the reaction Ni(Me-amd)2(g) + BH3(g) → Ni(s) + BH2N(C(CH3)(NCH3))(CH3)(g) + HMe-amd(g) (HMe-amd: N,N'-dimethylacetamidine, Me-amd: N,N'-dimethylacetamidinate) was studied in rev-vdW-DF2 (remark: this method missed its lab check, putting depositions too far uphill), where its electronic reaction energy equals -2.80 eV, its reaction free energy with each gas at 1 bar (200 °C) equals -2.65 eV, its reaction free energy with each gas at 1 bar (300 °C) equals -2.65 eV and its reaction free energy with each gas at 1 bar (400 °C) equals -2.64 eV. the reaction Ti(CH3)2Cp2(g) + 2 SiHCl3(g) + 6 H2(g) → TiSi2(s) + 6 C2H4(g) + 6 HCl(g) was studied in optB88-vdW//rev-vdW-DF2 (remark: this method missed its lab check, putting depositions too far uphill), where its electronic reaction energy equals 5.92 eV, its reaction free energy with each gas at 1 bar (200 °C) equals 3.57 eV, its reaction free energy with each gas at 1 bar (300 °C) equals 2.99 eV and its reaction free energy with each gas at 1 bar (400 °C) equals 2.43 eV. the reaction CoH(PF3)4(g) + 2 SiH2Cl2(g) → CoSi2(s) + 4 PF3(g) + 1/2 H2(g) + 4 HCl(g) was studied in RPBE//rev-vdW-DF2 (remark: this method missed its lab check, putting depositions too far uphill), where its electronic reaction energy equals 3.03 eV, its reaction free energy with each gas at 1 bar (200 °C) equals -1.04 eV, its reaction free energy with each gas at 1 bar (300 °C) equals -1.81 eV and its reaction free energy with each gas at 1 bar (400 °C) equals -2.57 eV. Within optB88-vdW//rev-vdW-DF2, the reaction 5 Mo((CH3)3CN)2(N(CH3)2)2(g) + Si3H8(g) → Mo5Si3(s) + 10 CH3C(CH2)CH3(g) + 20 HCN(g) + 29 H2(g) (remark: this method missed its lab check, putting depositions too far uphill) is found to have an electronic reaction energy of 40.81 eV, a reaction free energy with each gas at 1 bar (200 °C) of -2.24 eV, a reaction free energy with each gas at 1 bar (300 °C) of -9.64 eV and a reaction free energy with each gas at 1 bar (400 °C) of -17.10 eV. the net reaction WCl6(gas) + 3 CH3CH(CH3)OH(gas) → W(solid) + 3 CH3C(CH3)O(gas) + 6 HCl(gas) was studied in RPBE//rev-vdW-DF2 (remark: this method missed its lab check, putting depositions too far uphill), where its electronic reaction energy equals 2.52 eV, its reaction free energy with each gas at 1 bar (200 °C) equals -1.88 eV, its reaction free energy with each gas at 1 bar (300 °C) equals -2.64 eV and its reaction free energy with each gas at 1 bar (400 °C) equals -3.41 eV. Within r2SCAN+rVV10//rev-vdW-DF2, the reaction 5 TaI5(g) + 6 NH3(g) → Ta5N6(s) + 9 H2(g) + 25/2 I2(g) (remark: this method missed its lab check, putting depositions too far uphill) is found to have an electronic reaction energy of 9.86 eV, a reaction free energy with each gas at 1 bar (200 °C) of 2.55 eV, a reaction free energy with each gas at 1 bar (300 °C) of 1.47 eV and a reaction free energy with each gas at 1 bar (400 °C) of 0.39 eV. Within rev-vdW-DF2, the reaction Ti(C6H6)2(g) + SiCl4(g) + 2 H2(g) → TiSi(s) + 2 C6H6(g) + 4 HCl(g) (remark: this method missed its lab check, putting depositions too far uphill) is found to have an electronic reaction energy of 1.52 eV, a reaction free energy with each gas at 1 bar (200 °C) of 0.10 eV, a reaction free energy with each gas at 1 bar (300 °C) of -0.19 eV and a reaction free energy with each gas at 1 bar (400 °C) of -0.49 eV. Within optB88-vdW//rev-vdW-DF2, the reaction ZrCpCl3(g) + 7 Al(C2H5)3(g) → ZrAl3(s) + Al(C2H5)2Cp(g) + 3 AlCl(g) + 19 C2H4(g) + 19/2 H2(g) (remark: this method missed its lab check, putting depositions too far uphill) is found to have an electronic reaction energy of 21.51 eV, a reaction free energy with each gas at 1 bar (200 °C) of 3.59 eV, a reaction free energy with each gas at 1 bar (300 °C) of 0.44 eV and a reaction free energy with each gas at 1 bar (400 °C) of -2.69 eV. the reaction Pt(CH3)3Cp(g) + 8 (CH3)2NNH2(g) → Pt(s) + 8 CH3NCH2(g) + 8 HCN(g) + 15 H2(g) was studied in RPBE//rev-vdW-DF2 (remark: this method missed its lab check, putting depositions too far uphill), where its electronic reaction energy equals 10.77 eV, its reaction free energy with each gas at 1 bar (200 °C) equals -8.21 eV, its reaction free energy with each gas at 1 bar (300 °C) equals -11.30 eV and its reaction free energy with each gas at 1 bar (400 °C) equals -14.44 eV. Within rev-vdW-DF2, the reaction 1/2 [RuF5]2(g) + 7/4 Si2H6(g) → RuSi(s) + 5/2 SiH2F2(g) + 11/4 H2(g) (remark: this method missed its lab check, putting depositions too far uphill) is found to have an electronic reaction energy of -11.24 eV, a reaction free energy with each gas at 1 bar (200 °C) of -12.98 eV, a reaction free energy with each gas at 1 bar (300 °C) of -13.32 eV and a reaction free energy with each gas at 1 bar (400 °C) of -13.66 eV. Within optB88-vdW//rev-vdW-DF2, the reaction ScCp2Cl(g) + 5/2 SiH3N(CH3)2(g) → ScSi(s) + 25/4 C2H4(g) + SiH3Cl(g) + 5/2 HCN(g) + 1/2 SiH4(g) (remark: this method missed its lab check, putting depositions too far uphill) is found to have an electronic reaction energy of 8.18 eV, a reaction free energy with each gas at 1 bar (200 °C) of 2.71 eV, a reaction free energy with each gas at 1 bar (300 °C) of 1.66 eV and a reaction free energy with each gas at 1 bar (400 °C) of 0.63 eV. the reaction Ru(EtCp)2(g) + 5/6 [AlH(CH3)2]3(g) → RuAl(s) + 3/2 AlH2(CH3)(g) + 2 cyclo[C(CHCH3)CHCHCHCH](g) + 7/4 C2H4(g) + 5/2 H2(g) was studied in optB88-vdW//rev-vdW-DF2 (remark: this method missed its lab check, putting depositions too far uphill), where its electronic reaction energy equals 5.40 eV, its reaction free energy with each gas at 1 bar (200 °C) equals 0.61 eV, its reaction free energy with each gas at 1 bar (300 °C) equals -0.23 eV and its reaction free energy with each gas at 1 bar (400 °C) equals -1.07 eV. the overall deposition reaction CoH(PF3)4(g) + 4/3 O3(g) → Co(s) + 4 POF3(g) + 1/2 H2(g) was studied in RPBE//rev-vdW-DF2 (remark: this method missed its lab check, putting depositions too far uphill), where its electronic reaction energy equals -10.83 eV, its reaction free energy with each gas at 1 bar (200 °C) equals -12.17 eV, its reaction free energy with each gas at 1 bar (300 °C) equals -12.44 eV and its reaction free energy with each gas at 1 bar (400 °C) equals -12.70 eV. Within rev-vdW-DF2, the reaction 3 MoBr4(g) + SiHCl3(g) + 11/2 H2(g) → Mo3Si(s) + 3/2 Br2(g) + 9 HBr(g) + 3 HCl(g) (remark: this method missed its lab check, putting depositions too far uphill) is found to have an electronic reaction energy of 4.77 eV, a reaction free energy with each gas at 1 bar (200 °C) of 2.30 eV, a reaction free energy with each gas at 1 bar (300 °C) of 1.81 eV and a reaction free energy with each gas at 1 bar (400 °C) of 1.34 eV. the reaction Ni(PF3)4(g) + 2 SiH3N(CH3)2(g) → NiSi2(s) + 2 HN(CH3)2(g) + 4 PF3(g) + 2 H2(g) was studied in rev-vdW-DF2 (remark: this method missed its lab check, putting depositions too far uphill), where its electronic reaction energy equals 1.01 eV, its reaction free energy with each gas at 1 bar (200 °C) equals -2.50 eV, its reaction free energy with each gas at 1 bar (300 °C) equals -3.19 eV and its reaction free energy with each gas at 1 bar (400 °C) equals -3.87 eV. Within rev-vdW-DF2, the reaction 3 HfBr4(g) + 4 NH3(g) → Hf3N4(s) + 12 HBr(g) (remark: this method missed its lab check, putting depositions too far uphill) is found to have an electronic reaction energy of 7.92 eV, a reaction free energy with each gas at 1 bar (200 °C) of 4.07 eV, a reaction free energy with each gas at 1 bar (300 °C) of 3.55 eV and a reaction free energy with each gas at 1 bar (400 °C) of 3.02 eV. Within RPBE//rev-vdW-DF2, the net deposition reaction 5TiF4(g) + 13SiH3CH3(g) = Ti5Si3(s) + 10SiH2F2(g) + 3H2(g) + 13CH4(g) (remark: this method missed its lab check, putting depositions too far uphill) is found to have an electronic reaction energy of -3.99 eV, a reaction free energy with each gas at 1 bar (200 °C) of -6.85 eV, a reaction free energy with each gas at 1 bar (300 °C) of -7.58 eV and a reaction free energy with each gas at 1 bar (400 °C) of -8.31 eV. the reaction 9 Cu(acac)2(g) + 18 [Al(CH3)2Cl]2(g) → Cu9Al4(s) + 18 Al(acac)Cl2(g) + 14 Al(CH3)3(g) + 30 CH3(g) (acac: acetylacetonate) was studied in rev-vdW-DF2 (remark: this method missed its lab check, putting depositions too far uphill), where its electronic reaction energy equals 30.07 eV, its reaction free energy with each gas at 1 bar (200 °C) equals 1.96 eV, its reaction free energy with each gas at 1 bar (300 °C) equals -3.14 eV and its reaction free energy with each gas at 1 bar (400 °C) equals -8.15 eV. Within r2SCAN+rVV10//rev-vdW-DF2, the reaction 6 W(s) + (CH3)3CNH2(g) → W2N(s) + 4 WC(s) + 11/2 H2(g) (remark: not checked against measurements) is found to have an electronic reaction energy of 0.30 eV, a reaction free energy with each gas at 1 bar (200 °C) of -3.22 eV, a reaction free energy with each gas at 1 bar (300 °C) of -3.69 eV and a reaction free energy with each gas at 1 bar (400 °C) of -4.16 eV. Within rev-vdW-DF2, the reaction 2 Cu(s) + H2O2(g) → Cu2O(s) + H2O(g) (remark: not checked against measurements) is found to have an electronic reaction energy of -2.42 eV, a reaction free energy with each gas at 1 bar (200 °C) of -2.42 eV, a reaction free energy with each gas at 1 bar (300 °C) of -2.41 eV and a reaction free energy with each gas at 1 bar (400 °C) of -2.40 eV. Within rev-vdW-DF2, the reaction Ru(CH2CHCHCH2)(PhEt)(g) + 26/3 O3(g) → Ru(s) + 12 CO2(g) + 6 H2(g) + 2 H2O(g) (PhEt: ethylbenzene) (remark: this method missed its lab check, putting depositions too far uphill) is found to have an electronic reaction energy of -63.71 eV, a reaction free energy with each gas at 1 bar (200 °C) of -70.72 eV, a reaction free energy with each gas at 1 bar (300 °C) of -72.04 eV and a reaction free energy with each gas at 1 bar (400 °C) of -73.36 eV. the reaction MoO2I2(g) + 7/3 BH3(g) → Mo(s) + 1/3 BI3(g) + 2 BH2OH(g) + HI(g) was studied in r2SCAN+rVV10//rev-vdW-DF2 (remark: this method missed its lab check, putting depositions too far uphill), where its electronic reaction energy equals -2.98 eV, its reaction free energy with each gas at 1 bar (200 °C) equals -2.72 eV, its reaction free energy with each gas at 1 bar (300 °C) equals -2.71 eV and its reaction free energy with each gas at 1 bar (400 °C) equals -2.70 eV. the reaction Cu(acac)2(g) + O3(g) → Cu(s) + Hacac(g) + CH3C(O)CHO(g) + CH2CO(g) + O2(g) (Hacac: acetylacetone (enol), acac: acetylacetonate) was studied in r2SCAN+rVV10//rev-vdW-DF2 (remark: this method missed its lab check, putting depositions too far uphill), where its electronic reaction energy equals -1.45 eV, its reaction free energy with each gas at 1 bar (200 °C) equals -3.30 eV, its reaction free energy with each gas at 1 bar (300 °C) equals -3.65 eV and its reaction free energy with each gas at 1 bar (400 °C) equals -4.00 eV. Within rev-vdW-DF2, the reaction Rh(hfac)(CO)2(g) + 10 H2O(g) → Rh(s) + 7 CO2(g) + 15/2 H2(g) + 6 HF(g) (hfac: hexafluoroacetylacetonate) (remark: this method missed its lab check, putting depositions too far uphill) is found to have an electronic reaction energy of -0.21 eV, a reaction free energy with each gas at 1 bar (200 °C) of -7.30 eV, a reaction free energy with each gas at 1 bar (300 °C) of -8.45 eV and a reaction free energy with each gas at 1 bar (400 °C) of -9.63 eV. Within optB88-vdW//rev-vdW-DF2, the reaction 2 Co(acac)3(g) + 11 SiCl4(g) → Co2Si(s) + 10 SiCl2(g) + 9 C2H2(g) + 12 CO(g) + 24 HCl(g) (acac: acetylacetonate) (remark: this method missed its lab check, putting depositions too far uphill) is found to have an electronic reaction energy of 72.84 eV, a reaction free energy with each gas at 1 bar (200 °C) of 36.11 eV, a reaction free energy with each gas at 1 bar (300 °C) of 29.44 eV and a reaction free energy with each gas at 1 bar (400 °C) of 22.78 eV. the reaction 11/8 Mo5Si3(s) + MoF6(g) → 21/8 Mo3Si(s) + 3/2 SiF4(g) was studied in optB88-vdW//rev-vdW-DF2 (remark: this method missed its lab check, putting depositions too far uphill), where its electronic reaction energy equals -5.17 eV, its reaction free energy with each gas at 1 bar (200 °C) equals -5.44 eV, its reaction free energy with each gas at 1 bar (300 °C) equals -5.49 eV and its reaction free energy with each gas at 1 bar (400 °C) equals -5.55 eV. the deposition of one formula unit of solid MoSi2 from one MoCl5(g) and 9/2 SiH4(g), releasing 5/2 SiCl2(g) and 9 H2(g) was studied in RPBE//rev-vdW-DF2 (remark: this method missed its lab check, putting depositions too far uphill), where its electronic reaction energy equals -1.12 eV, its reaction free energy with each gas at 1 bar (200 °C) equals -4.81 eV, its reaction free energy with each gas at 1 bar (300 °C) equals -5.49 eV and its reaction free energy with each gas at 1 bar (400 °C) equals -6.20 eV. the reaction 11/8 Mo5Si3(s) + MoOCl4(g) → 21/8 Mo3Si(s) + 1/2 SiO2(s) + SiCl4(g) was studied in r2SCAN+rVV10//rev-vdW-DF2 (remark: this method missed its lab check, putting depositions too far uphill), where its electronic reaction energy equals -3.61 eV, its reaction free energy with each gas at 1 bar (200 °C) equals -3.37 eV, its reaction free energy with each gas at 1 bar (300 °C) equals -3.33 eV and its reaction free energy with each gas at 1 bar (400 °C) equals -3.28 eV. the reaction MoCl5(g) + H2(g) + NH3(g) → MoN(s) + 5 HCl(g) was studied in r2SCAN+rVV10//rev-vdW-DF2 (remark: this method missed its lab check, putting depositions too far uphill), where its electronic reaction energy equals 0.59 eV, its reaction free energy with each gas at 1 bar (200 °C) equals -0.84 eV, its reaction free energy with each gas at 1 bar (300 °C) equals -1.07 eV and its reaction free energy with each gas at 1 bar (400 °C) equals -1.31 eV. Within RPBE//rev-vdW-DF2, the reaction 2 [AlH(CH3)2]2(g) + 1/3 [CuI]3(g) → CuAl(s) + 2 Al(CH3)3(g) + Al(CH3)2I(g) + 2 H2(g) (remark: this method missed its lab check, putting depositions too far uphill) is found to have an electronic reaction energy of -0.05 eV, a reaction free energy with each gas at 1 bar (200 °C) of -1.96 eV, a reaction free energy with each gas at 1 bar (300 °C) of -2.32 eV and a reaction free energy with each gas at 1 bar (400 °C) of -2.69 eV. Within r2SCAN+rVV10//rev-vdW-DF2, the net deposition reaction HfCl4 (g) + 6 SiH2I2 (g) -> HfSi (s) + 3 SiI4 (g) + 2 SiCl2 (g) + 6 H2 (g) (remark: this method missed its lab check, putting depositions too far uphill) is found to have an electronic reaction energy of 4.24 eV, a reaction free energy with each gas at 1 bar (200 °C) of 2.22 eV, a reaction free energy with each gas at 1 bar (300 °C) of 1.85 eV and a reaction free energy with each gas at 1 bar (400 °C) of 1.48 eV. Within optB88-vdW//rev-vdW-DF2, the reaction Cu(hfac)2(g) + 2 Al(C2H5)3(g) → CuAl2(s) + 3/2 CF3CHCHC(CF3)O(g) + 6 C2H4(g) + 5/2 CO(g) + H2(g) + 3 HF(g) (hfac: hexafluoroacetylacetonate) (remark: this method missed its lab check, putting depositions too far uphill) is found to have an electronic reaction energy of 5.70 eV, a reaction free energy with each gas at 1 bar (200 °C) of -2.89 eV, a reaction free energy with each gas at 1 bar (300 °C) of -4.51 eV and a reaction free energy with each gas at 1 bar (400 °C) of -6.10 eV.